Relaxed structures from a DFT study of these cases:
- tetrakis(dimethylamido)hafnium adsorbed on TiN(111), with a full layer of F in the places of the next N
- the reaction F* + Hf(NMe2)4 → NMe2* + HfF(NMe2)3 (Hf(NMe2)4 = tetrakis(dimethylamido)hafnium) on TiN(111), with a full layer of F in the places of the next N

They can include metastable forms and reference structures, such as a clean host or a free molecule. Learned potentials proposed many of the starting structures, and made any amorphous part.

A slab (C8F12H24HfN40O12Ti48), relaxed in r2SCAN+rVV10 with the first 48 atoms held:
145
Lattice="10.3475 0 0 -5.1737 8.9612 0 0 0 32.5" pbc="T T F"
O 1.725 0 6
O 6.898 0 6
O -0.862 1.494 6
O 4.312 1.494 6
O 1.725 2.987 6
O 6.898 2.987 6
O -0.862 4.481 6
O 4.312 4.481 6
O -3.449 5.974 6
O 1.725 5.974 6
O -0.862 7.468 6
O 4.312 7.468 6
Ti 3.449 0 6.95
Ti 8.623 0 6.95
Ti 0.862 1.494 6.95
Ti 6.036 1.494 6.95
Ti -1.725 2.987 6.95
Ti 3.449 2.987 6.95
Ti 0.862 4.481 6.95
Ti 6.036 4.481 6.95
Ti -1.725 5.974 6.95
Ti 3.449 5.974 6.95
Ti -4.312 7.468 6.95
Ti 0.862 7.468 6.95
N 0 0 8.17
N 5.174 0 8.17
N 2.587 1.494 8.17
N 7.761 1.494 8.17
N 0 2.987 8.17
N 5.174 2.987 8.17
N -2.587 4.481 8.17
N 2.587 4.481 8.17
N 0 5.974 8.17
N 5.174 5.974 8.17
N -2.587 7.468 8.17
N 2.587 7.468 8.17
Ti 1.725 0 9.389
Ti 6.898 0 9.389
Ti -0.862 1.494 9.389
Ti 4.312 1.494 9.389
Ti 1.725 2.987 9.389
Ti 6.898 2.987 9.389
Ti -0.862 4.481 9.389
Ti 4.312 4.481 9.389
Ti -3.449 5.974 9.389
Ti 1.725 5.974 9.389
Ti -0.862 7.468 9.389
Ti 4.312 7.468 9.389
N 0.862 1.494 10.619
N 6.035 1.493 10.62
N -1.724 2.987 10.619
N 3.449 2.987 10.621
N 0.862 4.48 10.621
N 6.036 4.48 10.62
N -1.725 5.974 10.621
N 3.449 5.974 10.619
N -4.311 7.466 10.62
N 0.863 7.467 10.62
N -1.725 8.96 10.619
N 3.448 8.96 10.621
Ti 0.002 0.001 11.864
Ti 5.173 0 11.867
Ti 2.588 1.493 11.866
Ti 7.761 1.496 11.865
Ti 0 2.988 11.874
Ti 5.175 2.988 11.874
Ti -2.586 4.48 11.866
Ti 2.588 4.484 11.867
Ti 0.002 5.975 11.869
Ti 5.173 5.975 11.866
Ti -2.586 7.47 11.874
Ti 2.587 7.466 11.875
N -0.862 1.495 13.078
N 4.311 1.493 13.076
N 1.722 2.987 13.087
N 6.897 2.986 13.074
N -0.862 4.478 13.078
N 4.312 4.479 13.08
N -3.449 5.974 13.087
N 1.725 5.973 13.079
N -0.863 7.468 13.083
N 4.309 7.464 13.075
N -3.448 8.958 13.074
N 1.724 8.959 13.086
Ti 3.446 0.003 14.162
Ti 0.862 1.477 14.163
Ti 6.032 1.494 14.164
Ti 3.45 2.982 14.166
Ti 8.614 2.986 14.158
Ti 0.859 4.489 14.171
Ti 6.036 4.473 14.165
Ti -1.717 5.966 14.169
Ti 3.447 5.967 14.163
Ti 0.857 7.457 14.172
Ti 6.026 7.472 14.163
Ti 3.458 8.959 14.161
F -0.001 0 15.434
F 5.167 0.004 15.412
F 2.59 1.492 15.423
F 7.763 1.498 15.415
F -0.01 2.98 15.395
F 5.174 2.986 15.428
F -2.584 4.474 15.422
F 2.591 4.481 15.421
F -0.003 5.975 15.435
F 5.172 5.972 15.417
F -2.587 7.478 15.395
F 2.599 7.464 15.404
H 1.146 2.432 17.445
H 2.338 8.906 17.378
H -3.736 7.001 17.523
H -1.343 2.733 17.693
H 7.226 5.354 17.681
H 3.469 6.687 17.839
H 5.824 0.141 17.858
H 2.205 3.748 17.952
C 1.317 3.178 18.232
C -3.178 6.322 18.183
C 1.608 8.68 18.166
H -2.275 8.906 18.235
N 0.173 4.046 18.4
N 1.499 7.259 18.398
N -1.86 6.837 18.475
C -1.043 3.278 18.6
C 2.791 6.673 18.706
H -1.883 3.929 18.876
Hf -0.032 6.014 18.887
H 2.684 5.628 19.022
C -1.947 8.188 19.003
H 7.121 0.252 19.07
H 6.564 6.202 19.097
H 1.542 2.622 19.156
H -0.931 2.537 19.407
H -0.972 8.536 19.37
H 3.291 7.204 19.531
H -2.649 8.255 19.848
N 0.142 6.02 20.927
H 0.954 7.954 21.039
H -0.626 4.083 21.211
C 0.602 7.155 21.696
C -0.288 4.944 21.792
H -0.193 7.571 22.336
H 0.529 4.6 22.445
H 1.436 6.881 22.36
H -1.117 5.25 22.45

A slab (C8F12H24HfN40O12Ti48), relaxed in r2SCAN+rVV10 with the first 48 atoms held:
145
Lattice="10.3475 0 0 -5.1737 8.9612 0 0 0 32.5" pbc="T T F"
O 1.725 0 6
O 6.898 0 6
O -0.862 1.494 6
O 4.312 1.494 6
O 1.725 2.987 6
O 6.898 2.987 6
O -0.862 4.481 6
O 4.312 4.481 6
O -3.449 5.974 6
O 1.725 5.974 6
O -0.862 7.468 6
O 4.312 7.468 6
Ti 3.449 0 6.95
Ti 8.623 0 6.95
Ti 0.862 1.494 6.95
Ti 6.036 1.494 6.95
Ti -1.725 2.987 6.95
Ti 3.449 2.987 6.95
Ti 0.862 4.481 6.95
Ti 6.036 4.481 6.95
Ti -1.725 5.974 6.95
Ti 3.449 5.974 6.95
Ti -4.312 7.468 6.95
Ti 0.862 7.468 6.95
N 0 0 8.17
N 5.174 0 8.17
N 2.587 1.494 8.17
N 7.761 1.494 8.17
N 0 2.987 8.17
N 5.174 2.987 8.17
N -2.587 4.481 8.17
N 2.587 4.481 8.17
N 0 5.974 8.17
N 5.174 5.974 8.17
N -2.587 7.468 8.17
N 2.587 7.468 8.17
Ti 1.725 0 9.389
Ti 6.898 0 9.389
Ti -0.862 1.494 9.389
Ti 4.312 1.494 9.389
Ti 1.725 2.987 9.389
Ti 6.898 2.987 9.389
Ti -0.862 4.481 9.389
Ti 4.312 4.481 9.389
Ti -3.449 5.974 9.389
Ti 1.725 5.974 9.389
Ti -0.862 7.468 9.389
Ti 4.312 7.468 9.389
N 3.449 0 10.62
N 8.623 0 10.62
N 0.862 1.493 10.619
N 6.036 1.494 10.621
N -1.725 2.986 10.621
N 3.45 2.985 10.62
N 0.862 4.48 10.62
N 6.035 4.48 10.619
N -1.724 5.974 10.62
N 3.45 5.975 10.62
N -4.312 7.467 10.62
N 0.862 7.467 10.619
Ti 0 0.003 11.864
Ti 5.175 -0.001 11.865
Ti 2.586 1.495 11.874
Ti 7.762 1.493 11.874
Ti 0.001 2.986 11.868
Ti 5.174 2.99 11.868
Ti -2.588 4.483 11.864
Ti 2.589 4.48 11.863
Ti 0.001 5.976 11.874
Ti 5.175 5.973 11.875
Ti -2.586 7.468 11.868
Ti 2.586 7.47 11.868
N 1.725 0.001 13.082
N 4.31 1.494 13.085
N 9.483 1.491 13.08
N 1.724 2.982 13.073
N 6.897 2.984 13.081
N -0.861 4.48 13.083
N 4.314 4.481 13.079
N 1.72 5.974 13.079
N 6.896 5.974 13.075
N -0.862 7.463 13.079
N 4.312 7.466 13.085
N 1.725 8.96 13.074
Ti 0.853 1.492 14.165
Ti 6.035 1.482 14.166
Ti 3.442 2.996 14.163
Ti 8.622 2.986 14.166
Ti 0.873 4.466 14.163
Ti 6.042 4.478 14.164
Ti -1.739 5.97 14.164
Ti 3.437 5.964 14.164
Ti -4.305 7.468 14.168
Ti 0.862 7.475 14.163
Ti -1.72 8.949 14.166
Ti 3.445 8.957 14.166
F 10.345 0.002 15.418
F 2.586 1.491 15.395
F 7.761 1.494 15.42
F -0.003 2.991 15.423
F 5.176 2.988 15.41
F -2.582 4.48 15.425
F 2.587 4.481 15.433
F 0.006 5.969 15.395
F 5.171 5.977 15.399
F -2.583 7.467 15.424
F 2.583 7.466 15.419
F -0.001 8.958 15.429
H 3.958 1.792 17.426
H -1.354 6.894 17.447
H 1.48 2.156 17.511
H 5.628 4.875 17.516
H 4.164 6.905 17.48
H -0.634 5.39 18.034
H 0.305 6.898 18.054
C -0.697 6.473 18.224
C 3.876 1.327 18.419
H 4.67 0.581 18.504
C 1.514 1.697 18.509
C 5.997 5.213 18.496
C 4.57 7.133 18.476
N 2.577 0.722 18.629
H 7.026 4.862 18.606
N 5.926 6.653 18.637
H 4.519 8.219 18.606
H 0.536 1.239 18.69
H 4.079 2.122 19.156
H 1.632 2.516 19.237
H 3.89 6.679 19.215
H 5.383 4.701 19.256
Hf -2.936 7.825 19.427
N -1.21 6.775 19.543
H -0.307 5.144 20.534
C -0.388 6.239 20.599
H 0.636 6.641 20.559
N -3.56 8.2 21.321
H 2.644 1.061 21.487
H 5.604 6.473 21.482
H -0.813 6.492 21.572
C 1.976 0.424 22.072
C 5.881 7.352 22.068
H 1.091 1.019 22.34
H 4.955 7.886 22.335
H 2.49 0.167 23.01
H -4.014 7.004 23.008

A slab (C8F12H24HfN40O12Ti48), relaxed in r2SCAN+rVV10 with the first 48 atoms held:
145
Lattice="10.3475 0 0 -5.1737 8.9612 0 0 0 32.5" pbc="T T F"
O 1.725 0 6
O 6.898 0 6
O -0.862 1.494 6
O 4.312 1.494 6
O 1.725 2.987 6
O 6.898 2.987 6
O -0.862 4.481 6
O 4.312 4.481 6
O -3.449 5.974 6
O 1.725 5.974 6
O -0.862 7.468 6
O 4.312 7.468 6
Ti 3.449 0 6.95
Ti 8.623 0 6.95
Ti 0.862 1.494 6.95
Ti 6.036 1.494 6.95
Ti -1.725 2.987 6.95
Ti 3.449 2.987 6.95
Ti 0.862 4.481 6.95
Ti 6.036 4.481 6.95
Ti -1.725 5.974 6.95
Ti 3.449 5.974 6.95
Ti -4.312 7.468 6.95
Ti 0.862 7.468 6.95
N 0 0 8.17
N 5.174 0 8.17
N 2.587 1.494 8.17
N 7.761 1.494 8.17
N 0 2.987 8.17
N 5.174 2.987 8.17
N -2.587 4.481 8.17
N 2.587 4.481 8.17
N 0 5.974 8.17
N 5.174 5.974 8.17
N -2.587 7.468 8.17
N 2.587 7.468 8.17
Ti 1.725 0 9.389
Ti 6.898 0 9.389
Ti -0.862 1.494 9.389
Ti 4.312 1.494 9.389
Ti 1.725 2.987 9.389
Ti 6.898 2.987 9.389
Ti -0.862 4.481 9.389
Ti 4.312 4.481 9.389
Ti -3.449 5.974 9.389
Ti 1.725 5.974 9.389
Ti -0.862 7.468 9.389
Ti 4.312 7.468 9.389
N 3.449 -0.001 10.62
N 8.622 -0.001 10.619
N 0.863 1.493 10.62
N 6.036 1.493 10.621
N -1.725 2.986 10.62
N 3.45 2.986 10.619
N 0.862 4.48 10.621
N 6.036 4.479 10.62
N -1.725 5.974 10.619
N 3.448 5.974 10.619
N -4.31 7.467 10.62
N 0.863 7.467 10.621
Ti -0.001 0.001 11.864
Ti 5.173 0.001 11.868
Ti 2.59 1.495 11.868
Ti 7.762 1.493 11.868
Ti -0.001 2.988 11.873
Ti 5.172 2.987 11.874
Ti -2.585 4.482 11.865
Ti 2.588 4.481 11.865
Ti -0.001 5.975 11.869
Ti 5.173 5.975 11.865
Ti -2.585 7.468 11.874
Ti 2.588 7.47 11.873
N 4.31 1.492 13.079
N 9.484 1.493 13.073
N 1.724 2.986 13.08
N 6.898 2.986 13.088
N -0.864 4.478 13.076
N 4.311 4.477 13.073
N -3.447 5.974 13.079
N 1.725 5.975 13.088
N -0.865 7.466 13.076
N 4.308 7.467 13.074
N -3.447 8.96 13.088
N 1.724 8.959 13.082
Ti 8.628 0.001 14.159
Ti 0.853 1.492 14.164
Ti 6.027 1.482 14.171
Ti -1.72 2.983 14.165
Ti 3.448 2.985 14.161
Ti 0.855 4.475 14.165
Ti 6.029 4.486 14.163
Ti -1.72 5.967 14.162
Ti 3.46 5.965 14.162
Ti 0.848 7.47 14.171
Ti 6.023 7.46 14.162
Ti -1.713 8.957 14.172
F 5.178 0.001 15.438
F 10.342 0.001 15.421
F 2.586 1.501 15.409
F 7.766 1.487 15.414
F 0.001 2.987 15.43
F 5.164 2.994 15.404
F -2.585 4.482 15.415
F 2.586 4.476 15.416
F -0.003 5.971 15.424
F 5.174 5.975 15.435
F -2.59 7.455 15.399
F 2.596 7.473 15.394
H 2.505 6.121 17.416
H -3.686 8.369 17.396
H 6.32 3.615 17.493
H 7.397 2.241 17.747
H 2.194 0.963 17.841
H -2.35 6.27 17.843
H 3.51 8.419 17.755
H 0.836 5.855 17.922
H 3.913 3.399 18.129
C 6.579 2.809 18.193
C 1.777 6.325 18.211
C -3.105 8.891 18.168
N 1.606 7.745 18.424
N -1.827 8.257 18.39
N 5.44 1.962 18.465
C -1.987 6.849 18.706
C 2.882 8.399 18.658
C 4.317 2.756 18.929
Hf 0.026 8.935 18.894
H 7.914 0.479 18.978
H -1.034 6.404 19.019
H 6.955 3.295 19.109
H 2.148 5.825 19.12
H -3.724 8.889 19.081
H 3.491 2.119 19.271
H 3.458 7.897 19.45
H -2.696 6.696 19.534
H 4.592 3.407 19.773
N -0.057 8.781 20.934
H 3.112 0.454 21.019
H 1.895 8.076 21.242
C 3.937 0.187 21.686
C 1.018 8.383 21.814
H -1.586 8.317 22.319
H 4.119 1.045 22.353
H 6.497 0.236 22.489
H 0.723 7.534 22.451

A slab (C8F12H24HfN40O12Ti48), relaxed in r2SCAN+rVV10 with the first 48 atoms held:
145
Lattice="10.3475 0 0 -5.1737 8.9612 0 0 0 32.5" pbc="T T F"
O 1.725 0 6
O 6.898 0 6
O -0.862 1.494 6
O 4.312 1.494 6
O 1.725 2.987 6
O 6.898 2.987 6
O -0.862 4.481 6
O 4.312 4.481 6
O -3.449 5.974 6
O 1.725 5.974 6
O -0.862 7.468 6
O 4.312 7.468 6
Ti 3.449 0 6.95
Ti 8.623 0 6.95
Ti 0.862 1.494 6.95
Ti 6.036 1.494 6.95
Ti -1.725 2.987 6.95
Ti 3.449 2.987 6.95
Ti 0.862 4.481 6.95
Ti 6.036 4.481 6.95
Ti -1.725 5.974 6.95
Ti 3.449 5.974 6.95
Ti -4.312 7.468 6.95
Ti 0.862 7.468 6.95
N 0 0 8.17
N 5.174 0 8.17
N 2.587 1.494 8.17
N 7.761 1.494 8.17
N 0 2.987 8.17
N 5.174 2.987 8.17
N -2.587 4.481 8.17
N 2.587 4.481 8.17
N 0 5.974 8.17
N 5.174 5.974 8.17
N -2.587 7.468 8.17
N 2.587 7.468 8.17
Ti 1.725 0 9.389
Ti 6.898 0 9.389
Ti -0.862 1.494 9.389
Ti 4.312 1.494 9.389
Ti 1.725 2.987 9.389
Ti 6.898 2.987 9.389
Ti -0.862 4.481 9.389
Ti 4.312 4.481 9.389
Ti -3.449 5.974 9.389
Ti 1.725 5.974 9.389
Ti -0.862 7.468 9.389
Ti 4.312 7.468 9.389
N 3.449 -0.001 10.619
N 0.863 1.494 10.62
N 6.036 1.494 10.621
N -1.724 2.987 10.619
N 3.45 2.986 10.62
N 0.862 4.48 10.621
N 6.036 4.48 10.621
N -1.725 5.974 10.62
N 3.449 5.975 10.619
N -4.31 7.466 10.621
N 0.863 7.467 10.621
N 3.448 8.96 10.619
Ti -0.001 0.001 11.863
Ti 5.172 0.001 11.865
Ti 2.59 1.494 11.868
Ti 7.763 1.495 11.868
Ti -0.002 2.987 11.874
Ti 5.173 2.989 11.876
Ti -2.585 4.481 11.864
Ti 2.59 4.483 11.864
Ti 0 5.976 11.868
Ti 5.172 5.974 11.868
Ti -2.584 7.469 11.875
Ti 2.588 7.467 11.875
N -0.863 1.494 13.072
N 4.31 1.494 13.078
N 1.725 2.983 13.085
N 6.898 2.986 13.082
N -0.863 4.477 13.077
N 4.312 4.479 13.076
N -3.449 5.973 13.086
N 1.725 5.977 13.082
N -0.866 7.466 13.075
N 4.307 7.465 13.077
N -3.445 8.959 13.081
N 1.726 8.959 13.087
Ti 3.46 0 14.166
Ti 8.637 0.003 14.164
Ti 0.853 1.478 14.163
Ti 6.028 1.488 14.168
Ti 3.451 2.989 14.167
Ti 8.621 2.983 14.163
Ti 0.862 4.483 14.162
Ti 6.032 4.476 14.167
Ti -1.718 5.966 14.166
Ti 3.451 5.962 14.165
Ti 0.845 7.466 14.169
Ti 6.022 7.47 14.164
F 5.175 0.004 15.431
F 2.584 1.498 15.412
F 7.761 1.497 15.415
F 0.003 2.981 15.405
F 5.175 2.986 15.426
F -2.584 4.478 15.418
F 2.581 4.479 15.423
F 0.001 5.971 15.424
F 5.177 5.975 15.42
F -2.588 7.467 15.395
F 2.584 7.471 15.391
F -5.172 8.959 15.435
H 0.01 4.623 17.447
H -3.407 6.445 17.475
H 3.45 6.535 17.474
H -2.477 8.762 17.506
H 2.442 8.809 17.485
H 0.92 3.226 18.034
H -0.857 3.209 18.055
C 0.028 3.844 18.224
H 2.767 5.294 18.539
C -2.944 6.293 18.461
C 2.98 6.363 18.453
C -2.074 8.522 18.5
C 2.036 8.561 18.476
H 3.992 0.178 18.647
H 6.295 0.187 18.606
H -2.697 5.232 18.554
N -1.764 7.115 18.639
N 1.772 7.144 18.617
H -3.717 6.525 19.212
H 3.737 6.618 19.213
H -2.824 8.848 19.239
H 2.765 8.916 19.223
Hf 0.014 6.459 19.422
N 0.038 4.44 19.542
H 0.935 2.81 20.537
H -0.835 2.808 20.56
C 0.05 3.461 20.6
N 0.026 7.172 21.321
H 2.119 7.249 21.47
H -2.064 7.271 21.503
H 0.062 3.957 21.571
C -1.164 7.485 22.085
C 1.232 7.47 22.067
H -1.193 8.547 22.373
H 1.276 8.53 22.358
H -1.216 6.897 23.014
H 1.292 6.878 22.993

A slab (C8F12H24HfN40O12Ti48), relaxed in r2SCAN+rVV10 with the first 48 atoms held:
145
Lattice="10.3475 0 0 -5.1737 8.9612 0 0 0 32.5" pbc="T T F"
O 1.725 0 6
O 6.898 0 6
O -0.862 1.494 6
O 4.312 1.494 6
O 1.725 2.987 6
O 6.898 2.987 6
O -0.862 4.481 6
O 4.312 4.481 6
O -3.449 5.974 6
O 1.725 5.974 6
O -0.862 7.468 6
O 4.312 7.468 6
Ti 3.449 0 6.95
Ti 8.623 0 6.95
Ti 0.862 1.494 6.95
Ti 6.036 1.494 6.95
Ti -1.725 2.987 6.95
Ti 3.449 2.987 6.95
Ti 0.862 4.481 6.95
Ti 6.036 4.481 6.95
Ti -1.725 5.974 6.95
Ti 3.449 5.974 6.95
Ti -4.312 7.468 6.95
Ti 0.862 7.468 6.95
N 0 0 8.17
N 5.174 0 8.17
N 2.587 1.494 8.17
N 7.761 1.494 8.17
N 0 2.987 8.17
N 5.174 2.987 8.17
N -2.587 4.481 8.17
N 2.587 4.481 8.17
N 0 5.974 8.17
N 5.174 5.974 8.17
N -2.587 7.468 8.17
N 2.587 7.468 8.17
Ti 1.725 0 9.389
Ti 6.898 0 9.389
Ti -0.862 1.494 9.389
Ti 4.312 1.494 9.389
Ti 1.725 2.987 9.389
Ti 6.898 2.987 9.389
Ti -0.862 4.481 9.389
Ti 4.312 4.481 9.389
Ti -3.449 5.974 9.389
Ti 1.725 5.974 9.389
Ti -0.862 7.468 9.389
Ti 4.312 7.468 9.389
N 3.448 0.001 10.619
N 0.864 1.494 10.62
N 6.037 1.493 10.626
N -1.726 2.989 10.619
N 3.448 2.985 10.619
N 0.863 4.481 10.626
N 6.038 4.48 10.62
N -1.725 5.972 10.619
N 3.448 5.975 10.619
N -4.311 7.467 10.625
N 0.864 7.467 10.621
N 3.448 8.959 10.618
Ti -0.005 0.007 11.869
Ti 2.589 1.495 11.868
Ti 7.77 1.495 11.869
Ti -0.004 2.982 11.869
Ti 5.169 2.994 11.868
Ti -2.585 4.481 11.869
Ti 2.596 4.481 11.871
Ti -0.005 5.98 11.871
Ti 5.169 5.97 11.869
Ti -2.578 7.467 11.868
Ti 2.589 7.469 11.868
Ti -0.004 8.957 11.87
N 9.484 1.492 13.048
N 4.309 4.478 13.049
N -0.864 7.465 13.049
N 1.728 0.005 13.093
N 4.303 1.493 13.087
N 1.728 2.982 13.092
N 6.902 2.991 13.093
N -0.872 4.479 13.09
N -3.445 5.967 13.09
N 1.729 5.979 13.096
N 4.304 7.467 13.086
N 1.729 8.955 13.091
Ti 8.642 0.024 14.166
Ti 0.824 1.494 14.168
Ti 6.03 1.49 14.166
Ti -1.704 2.953 14.17
Ti 3.467 3.01 14.167
Ti 0.853 4.479 14.17
Ti 5.997 4.479 14.167
Ti 3.472 5.944 14.169
Ti -1.706 6 14.17
Ti 0.822 7.467 14.169
Ti 6.031 7.463 14.166
Ti -1.704 8.928 14.168
F 5.177 0.011 15.438
F 2.589 1.488 15.371
F 7.747 1.483 15.427
F 0.004 2.995 15.44
F 5.179 2.979 15.437
F 2.577 4.48 15.428
F 7.755 4.482 15.368
F 0.003 5.971 15.435
F 5.189 5.981 15.437
F -2.596 7.471 15.431
F 2.587 7.471 15.369
F -5.167 8.953 15.436
H 8.118 3.112 17.387
H 1.592 3.158 17.407
H 3.515 6.391 17.406
H -2.495 5.586 17.586
H 1.513 7.882 17.572
H 1.553 1.465 17.914
H 3.084 2.368 17.93
C 2.004 2.445 18.137
H -1.055 2.295 18.431
C -1.782 3.11 18.39
C 3.282 6.033 18.418
H 3.626 4.998 18.494
C -2.093 5.474 18.604
C 1.388 7.487 18.591
N -1.154 4.376 18.704
N 1.869 6.127 18.713
H 0.323 7.553 18.836
H -1.62 6.424 18.873
H 7.754 2.872 19.097
H 3.886 6.639 19.114
H -2.953 5.336 19.279
H 1.922 8.17 19.271
N 1.73 2.884 19.489
Hf 0.714 4.632 19.501
H 1.85 0.975 20.381
H 3.359 1.9 20.405
C 2.265 1.989 20.485
N 0.414 5.149 21.442
H 2.027 2.352 21.485
H -1.427 4.151 21.608
H 2.167 6.291 21.616
C -0.745 4.751 22.216
C 1.314 5.976 22.221
H -1.302 5.624 22.588
H 0.81 6.88 22.594
H -0.46 4.151 23.094
H 1.702 5.437 23.099

A slab (C2F11H6N37O12Ti48), relaxed in r2SCAN+rVV10 with the first 48 atoms held:
116
Lattice="10.3475 0 0 -5.1737 8.9612 0 0 0 32.5" pbc="T T F"
O 1.725 0 6
O 6.898 0 6
O -0.862 1.494 6
O 4.312 1.494 6
O 1.725 2.987 6
O 6.898 2.987 6
O -0.862 4.481 6
O 4.312 4.481 6
O -3.449 5.974 6
O 1.725 5.974 6
O -0.862 7.468 6
O 4.312 7.468 6
Ti 3.449 0 6.95
Ti 8.623 0 6.95
Ti 0.862 1.494 6.95
Ti 6.036 1.494 6.95
Ti -1.725 2.987 6.95
Ti 3.449 2.987 6.95
Ti 0.862 4.481 6.95
Ti 6.036 4.481 6.95
Ti -1.725 5.974 6.95
Ti 3.449 5.974 6.95
Ti -4.312 7.468 6.95
Ti 0.862 7.468 6.95
N 0 0 8.17
N 5.174 0 8.17
N 2.587 1.494 8.17
N 7.761 1.494 8.17
N 0 2.987 8.17
N 5.174 2.987 8.17
N -2.587 4.481 8.17
N 2.587 4.481 8.17
N 0 5.974 8.17
N 5.174 5.974 8.17
N -2.587 7.468 8.17
N 2.587 7.468 8.17
Ti 1.725 0 9.389
Ti 6.898 0 9.389
Ti -0.862 1.494 9.389
Ti 4.312 1.494 9.389
Ti 1.725 2.987 9.389
Ti 6.898 2.987 9.389
Ti -0.862 4.481 9.389
Ti 4.312 4.481 9.389
Ti -3.449 5.974 9.389
Ti 1.725 5.974 9.389
Ti -0.862 7.468 9.389
Ti 4.312 7.468 9.389
N 0.863 1.5 10.621
N 6.036 1.487 10.621
N -1.716 3.002 10.615
N 3.448 2.991 10.615
N 0.863 4.482 10.628
N 6.039 4.476 10.618
N -1.728 5.974 10.623
N 3.434 5.974 10.618
N -4.308 7.471 10.618
N 0.862 7.466 10.628
N -1.716 8.946 10.616
N 3.448 8.957 10.615
Ti 2.605 1.478 11.813
Ti 7.779 1.511 11.813
Ti -0.01 5.975 11.842
Ti 5.162 5.977 11.813
Ti -0.006 0.01 11.873
Ti 0 2.987 11.888
Ti 5.169 2.977 11.874
Ti -2.585 4.478 11.88
Ti 2.581 4.479 11.889
Ti -2.583 7.468 11.882
Ti 2.581 7.469 11.888
Ti 0.001 8.96 11.888
N -0.858 1.51 13.045
N 4.316 1.473 13.043
N 4.296 4.466 13.042
N 4.296 7.479 13.039
N 1.722 0.001 13.077
N 1.712 3.013 13.109
N 6.896 2.985 13.078
N -0.856 4.479 13.092
N -3.42 5.974 13.089
N 1.728 5.973 13.121
N -0.856 7.467 13.096
N 1.712 8.934 13.11
Ti 8.642 0.045 14.131
Ti 3.468 2.932 14.133
Ti 5.982 4.502 14.144
Ti 3.528 5.973 14.146
Ti 5.981 7.443 14.143
Ti 3.445 0.029 14.16
Ti 0.865 1.499 14.152
Ti 6.038 1.485 14.152
Ti 8.619 2.957 14.16
Ti -1.669 5.969 14.21
Ti 0.787 4.618 14.329
Ti 0.787 7.327 14.33
F 2.676 4.389 15.332
F 2.675 7.557 15.335
F 0.001 0.004 15.405
F 5.162 0.029 15.434
F 2.577 1.5 15.424
F 7.752 1.486 15.42
F -0.011 2.958 15.434
F 5.173 2.983 15.405
F 7.67 4.411 15.375
F -2.676 7.536 15.373
F 5.187 5.974 15.464
N 0.561 5.973 16.037
H -1.618 5.98 16.285
C -0.678 5.97 16.827
H 2.602 5.97 16.791
C 1.577 5.972 17.127
H -0.735 5.075 17.459
H -0.729 6.855 17.474
H 1.433 5.085 17.754
H 1.436 6.86 17.754

A slab (C2F11H6N37O12Ti48), relaxed in r2SCAN+rVV10 with the first 48 atoms held:
116
Lattice="10.3475 0 0 -5.1737 8.9612 0 0 0 32.5" pbc="T T F"
O 1.725 0 6
O 6.898 0 6
O -0.862 1.494 6
O 4.311 1.494 6
O 1.725 2.987 6
O 6.898 2.987 6
O -0.862 4.481 6
O 4.311 4.481 6
O -3.449 5.974 6
O 1.725 5.974 6
O -0.862 7.468 6
O 4.312 7.468 6
Ti 3.449 0 6.95
Ti 8.623 0 6.95
Ti 0.862 1.494 6.95
Ti 6.036 1.494 6.95
Ti -1.725 2.987 6.95
Ti 3.449 2.987 6.95
Ti 0.862 4.481 6.95
Ti 6.036 4.481 6.95
Ti -1.725 5.974 6.95
Ti 3.449 5.974 6.95
Ti -4.311 7.468 6.95
Ti 0.862 7.468 6.95
N 0 0 8.17
N 5.174 0 8.17
N 2.587 1.494 8.17
N 7.761 1.494 8.17
N 0 2.987 8.17
N 5.174 2.987 8.17
N -2.587 4.481 8.17
N 2.587 4.481 8.17
N 0 5.974 8.17
N 5.174 5.974 8.17
N -2.587 7.468 8.17
N 2.587 7.468 8.17
Ti 1.725 0 9.389
Ti 6.898 0 9.389
Ti -0.862 1.494 9.389
Ti 4.311 1.494 9.389
Ti 1.725 2.987 9.389
Ti 6.898 2.987 9.389
Ti -0.862 4.481 9.389
Ti 4.311 4.481 9.389
Ti -3.449 5.974 9.389
Ti 1.725 5.974 9.389
Ti -0.862 7.468 9.389
Ti 4.312 7.468 9.389
N 0.858 1.494 10.619
N 6.034 1.49 10.615
N -1.716 3.001 10.615
N 3.45 2.991 10.618
N 0.863 4.479 10.623
N 6.04 4.485 10.622
N -1.724 5.975 10.627
N 3.433 5.974 10.615
N -4.308 7.467 10.615
N 0.86 7.466 10.628
N -1.718 8.948 10.617
N 3.443 8.959 10.622
Ti 2.597 1.483 11.82
Ti 7.767 1.52 11.821
Ti 0.003 5.964 11.848
Ti 5.149 5.984 11.821
Ti -0.002 2.988 11.877
Ti 5.184 2.985 11.87
Ti -2.586 4.481 11.886
Ti 2.586 4.485 11.879
Ti -2.585 7.463 11.886
Ti 2.587 7.468 11.886
Ti 0.003 8.957 11.886
Ti 5.168 8.951 11.871
N 4.327 1.485 13.037
N 6.912 2.998 13.048
N 4.291 7.462 13.041
N -3.453 8.942 13.042
N 9.482 1.491 13.078
N 1.711 3.01 13.091
N -0.867 4.486 13.089
N 4.314 4.48 13.077
N -3.421 5.977 13.112
N 1.721 5.979 13.096
N -0.865 7.469 13.12
N 1.708 8.939 13.113
Ti 3.414 0.063 14.145
Ti 0.897 1.455 14.143
Ti 6.053 1.536 14.131
Ti 3.462 2.932 14.143
Ti 5.978 7.464 14.133
Ti 8.605 2.978 14.161
Ti 0.829 4.524 14.21
Ti 6.041 4.48 14.153
Ti 3.473 5.988 14.16
Ti 3.446 8.952 14.152
Ti -1.569 5.975 14.33
Ti 0.779 7.334 14.33
F 5.208 0.121 15.339
F -2.711 7.498 15.33
F 7.757 1.484 15.409
F -0.014 2.874 15.38
F 5.176 2.992 15.413
F 2.69 4.439 15.371
F 7.739 4.458 15.438
F 5.185 5.969 15.419
F 2.616 7.472 15.437
F 5.17 8.96 15.413
F 2.579 1.505 15.456
N -0.283 6.461 16.037
H 0.817 4.58 16.285
C 0.336 5.388 16.826
H -1.308 8.225 16.791
C -0.793 7.339 17.127
H -0.409 4.889 17.458
H 1.127 5.787 17.473
H -1.488 6.77 17.755
H 0.046 7.662 17.754
